Crystal  Space group  Theory  Largest atomic moment [μB]  Magnetisation [T]  Size of the spin polarisation at Fermi level [%]  Lead of parallel spins over the best other order [meV per magnetic atom]  experiment
cubic Laves phase YFe₂  -  r2SCAN meta-GGA  2.56  0.86  75  76  ordered moment = 1.77 μB (MgCu2 type, for Fe), saturation moment per atom = 0.97 μB
MnSi₄Te₂  P3̄m1, #164  r2SCAN+rVV10  4.22  0.00  0.00  -15.5  -
Nb₈V₂Tc₄O₇  P4/mmm, #123  r2SCAN meta-GGA  1.28  0.00  0.00  -123  -
vanadium disulfide  I4̄m2, #119  r2SCAN meta-GGA  1.04  0.21  100  25  -